{"compound": "GeBi2Te4", "system": "two-dimensional (2D) nanosheet, +6% biaxial strain in its plane", "method": "DFT (PBE)", "nearest-neighbor distance averaged over all atoms [angstrom]": 3.097, "thickness between the outermost atoms [angstrom]": 10.70, "minimum first-shell distance around Ge [angstrom]": 2.938, "longest Ge bond length in the first coordination shell [angstrom]": 2.938}
{"compound": "Ba2PNbO6", "space_group": "P4/mmm", "system": "on the lattice of Ba2AsNbO6", "method": "DFT (PBE)", "nearest-neighbor distance averaged over all atoms [angstrom]": 2.199, "average distance from the P site to its 6 nearest neighbors [angstrom]": 2.133}
{"compound": "zinc blende cadmium(II) telluride", "space_group": "F-43m", "system": "-3% biaxial strain in the (001) plane, other dimensions held", "method": "DFT (PBEsol)", "nearest-neighbor distance averaged over all atoms [angstrom]": 2.756, "minimum first-shell distance around Cd [angstrom]": 2.756, "longest Cd bond length in the first coordination shell [angstrom]": 2.756}
{"compound": "vacancy-ordered double perovskite rubidium hexaiodopalladate(IV)", "system": "+3% uniaxial strain along [111], other dimensions held", "method": "DFT (PBEsol)", "nearest-neighbor distance averaged over all atoms [angstrom]": 2.955, "minimum first-shell distance around Rb [angstrom]": 3.906, "longest Rb bond length in the first coordination shell [angstrom]": 3.996}